Computed values

At the hybrid DFT (HSE06) level, rock-salt baria (space group Fm-3m, #225) shows a polycrystalline P-wave velocity of 4.568 km s⁻¹, a speed of sound (shear waves, polycrystal) of 2.499 km s⁻¹ and a θ_D from elastic constants of 300.0 K. Measurements on it find a longitudinal speed of sound of 4.528 km/s (rock salt, 296 K, adiabatic, Hill average of single-crystal constants, ultrasonic pulse), a transverse speed of sound of 2.43 km/s (rock salt, 298 K, adiabatic, Hill average of single-crystal constants, ultrasonic pulse) and a Debye temperature of 297 K (rock salt, 296 K, from elastic constants, Hill average of single-crystal constants).
According to SevenNet-l3i5 (machine-learned potential), the rubidium actinium osmium oxide Rb2AcOsO6 (space group Fm-3m, #225) has a polycrystalline P-wave velocity of 4.781 km s⁻¹, a speed of sound (shear waves, polycrystal) of 2.607 km s⁻¹ and a θ_D from elastic constants of 337.4 K.
At the DFT (PBEsol) level, the Zr-Pt-In-Ga compound Zr8Pt2InGa5 (space group I4/mmm, #139) shows a polycrystalline P-wave velocity of 4.625 km s⁻¹, a speed of sound (shear waves, polycrystal) of 2.403 km s⁻¹ and a θ_D from elastic constants of 303.4 K.
According to DFT (r2SCAN), Ca6La3AlGa2N3 (space group C2/m) has a polycrystalline P-wave velocity of 5.180 km s⁻¹, a speed of sound (shear waves, polycrystal) of 3.035 km s⁻¹ and a θ_D from elastic constants of 347.1 K.
At the PET-OMat-S (machine-learned potential) level, L12 SnNi3 (space group Pm-3m) shows a polycrystalline P-wave velocity of 5.256 km s⁻¹, a speed of sound (shear waves, polycrystal) of 2.805 km s⁻¹ and a θ_D from elastic constants of 397.7 K.
At the PET-OMat-S (machine-learned potential) level, CoPTe (space group P213, #198) shows a polycrystalline P-wave velocity of 5.689 km s⁻¹, a speed of sound (shear waves, polycrystal) of 3.393 km s⁻¹ and a θ_D from elastic constants of 437.9 K.
According to DFT (PBEsol), Ca2MnBiO6 (space group C2/m) (remark: not the ground state) has a polycrystalline P-wave velocity of 5.582 km s⁻¹, a speed of sound (shear waves, polycrystal) of 2.317 km s⁻¹ and a θ_D from elastic constants of 338.2 K.
According to DFT (PBEsol), GaAlBAs3 (space group Imm2, #44) has a polycrystalline P-wave velocity of 5.738 km s⁻¹, a speed of sound (shear waves, polycrystal) of 3.324 km s⁻¹ and a θ_D from elastic constants of 408.4 K.
At the DFT (PBEsol) level, Ca4TeSF4 (space group Cmmm) (remark: doubtful: it relaxed to a cell whose proportions differ from the given one's by over 8%) shows a polycrystalline P-wave velocity of 5.154 km s⁻¹, a speed of sound (shear waves, polycrystal) of 2.658 km s⁻¹ and a θ_D from elastic constants of 339.8 K.
According to DFT (PBEsol), ordered Hf0.5Ti0.5Ag5 (space group I4/mmm, #139) has a polycrystalline P-wave velocity of 3.959 km s⁻¹, a speed of sound (shear waves, polycrystal) of 1.813 km s⁻¹ and a θ_D from elastic constants of 236.9 K.
At the DFT (PBEsol) level, the yttrium scandium gallium oxide Y5ScGa2O2 (space group Amm2, #38) shows a polycrystalline P-wave velocity of 5.318 km s⁻¹, a speed of sound (shear waves, polycrystal) of 3.079 km s⁻¹ and a θ_D from elastic constants of 376.7 K.
At the hybrid DFT (HSE06) level, Rb2TiBr6 (space group Fm-3m) shows a polycrystalline P-wave velocity of 2.140 km s⁻¹, a speed of sound (shear waves, polycrystal) of 1.191 km s⁻¹ and a θ_D from elastic constants of 122.1 K.
According to DFT (PBEsol), spinel cadmium aluminum oxide has a polycrystalline P-wave velocity of 7.357 km s⁻¹, a speed of sound (shear waves, polycrystal) of 3.664 km s⁻¹ and a θ_D from elastic constants of 558.0 K.
According to AM05, antiperovskite Ba3SnO (space group Pm-3m) has a polycrystalline P-wave velocity of 3.686 km s⁻¹, a speed of sound (shear waves, polycrystal) of 2.207 km s⁻¹ and a θ_D from elastic constants of 229.0 K.
According to PET-OMat-S+D3(BJ) (machine-learned potential), Al3Ga3N5P (space group P1, #1) has a polycrystalline P-wave velocity of 7.933 km s⁻¹, a speed of sound (shear waves, polycrystal) of 4.557 km s⁻¹ and a θ_D from elastic constants of 654.2 K.
According to DFT (PBEsol), BaSr3Se3Te (space group Immm, #71) has a polycrystalline P-wave velocity of 3.932 km s⁻¹, a speed of sound (shear waves, polycrystal) of 2.277 km s⁻¹ and a θ_D from elastic constants of 234.5 K.
At the DFT (r2SCAN) level, the barium strontium indium phosphide BaSrIn2P2 (space group Imma, #74) shows a polycrystalline P-wave velocity of 3.728 km s⁻¹, a speed of sound (shear waves, polycrystal) of 2.172 km s⁻¹ and a θ_D from elastic constants of 227.8 K.
According to DFT (r2SCAN), InAlGa2P3As (space group Pm, #6) has a polycrystalline P-wave velocity of 5.796 km s⁻¹, a speed of sound (shear waves, polycrystal) of 3.320 km s⁻¹ and a θ_D from elastic constants of 390.7 K.
At the DFT (PBEsol) level, the Mo-Pt-Ni compound MoPt6Ni5 (space group Immm, #71) shows a polycrystalline P-wave velocity of 4.982 km s⁻¹, a speed of sound (shear waves, polycrystal) of 2.591 km s⁻¹ and a θ_D from elastic constants of 365.7 K.
At the DFT (PBEsol) level, the Ir-Mg-Zn-Al compound Ir4MgZnAl2 (space group I4/mmm, #139) shows a polycrystalline P-wave velocity of 5.264 km s⁻¹, a speed of sound (shear waves, polycrystal) of 2.941 km s⁻¹ and a θ_D from elastic constants of 408.4 K.
According to MACE-MPA-0 (machine-learned potential), SnGe2Si3C2 (space group Cm, #8) (remark: doubtful: it relaxed to a cell whose proportions differ from the given one's by over 8%) has a polycrystalline P-wave velocity of 5.452 km s⁻¹, a speed of sound (shear waves, polycrystal) of 2.530 km s⁻¹ and a θ_D from elastic constants of 330.7 K.
According to DFT (r2SCAN), Zn12Sb5As3O24 (space group P1, #1) has a polycrystalline P-wave velocity of 3.382 km s⁻¹, a speed of sound (shear waves, polycrystal) of 1.913 km s⁻¹ and a θ_D from elastic constants of 251.3 K.
According to PET-OMat-S (machine-learned potential), Ga4Al2PSb2As3 (space group P1, #1) has a polycrystalline P-wave velocity of 4.758 km s⁻¹, a speed of sound (shear waves, polycrystal) of 2.786 km s⁻¹ and a θ_D from elastic constants of 313.8 K.
According to DFT (PBEsol), NbMoWPt2Si6 (space group Cm, #8) has a polycrystalline P-wave velocity of 5.548 km s⁻¹, a speed of sound (shear waves, polycrystal) of 2.771 km s⁻¹ and a θ_D from elastic constants of 381.3 K.
According to DFT (PBEsol), FePt2Ga (space group I4/mmm) has a polycrystalline P-wave velocity of 4.512 km s⁻¹, a speed of sound (shear waves, polycrystal) of 2.153 km s⁻¹ and a θ_D from elastic constants of 299.6 K.
According to DFT (PBEsol), ordered Hf0.75Zr0.25Si2 (space group Cm, #8) has a polycrystalline P-wave velocity of 6.088 km s⁻¹, a speed of sound (shear waves, polycrystal) of 3.709 km s⁻¹ and a θ_D from elastic constants of 484.3 K.
At the DFT (r2SCAN) level, Al7P4SbAs2 (space group P1, #1) shows a polycrystalline P-wave velocity of 6.769 km s⁻¹, a speed of sound (shear waves, polycrystal) of 3.873 km s⁻¹ and a θ_D from elastic constants of 455.5 K.
At the DFT (r2SCAN) level, the platinum iron silicide Pt2Fe3Si2 (space group C2/m, #12) shows a polycrystalline P-wave velocity of 4.754 km s⁻¹, a speed of sound (shear waves, polycrystal) of 2.243 km s⁻¹ and a θ_D from elastic constants of 319.0 K.
At the MACE-MPA-0 (machine-learned potential) level, the cobalt copper selenide Co4CuSe8 (space group F-43m, #216) shows a polycrystalline P-wave velocity of 3.948 km s⁻¹, a speed of sound (shear waves, polycrystal) of 2.029 km s⁻¹ and a θ_D from elastic constants of 250.9 K.
At the DFT (PBEsol) level, the Ir-Rh-Co compound IrRh2Co4 (space group C2/m, #12) shows a polycrystalline P-wave velocity of 5.664 km s⁻¹, a speed of sound (shear waves, polycrystal) of 3.088 km s⁻¹ and a θ_D from elastic constants of 448.1 K.
At the PET-OMat-S (machine-learned potential) level, B2Al3In3Sb4As4 (space group C2, #5) shows a polycrystalline P-wave velocity of 4.437 km s⁻¹, a speed of sound (shear waves, polycrystal) of 2.449 km s⁻¹ and a θ_D from elastic constants of 274.8 K.
According to DFT (PBEsol), Sc4Ni4GaSi3 (space group P2/m) has a polycrystalline P-wave velocity of 6.723 km s⁻¹, a speed of sound (shear waves, polycrystal) of 3.812 km s⁻¹ and a θ_D from elastic constants of 523.4 K.